Computed values

With LDA, we obtain for a free-standing 2D crystal of PtSSe (remark: doubtful) an electron affinity of 5.1 eV.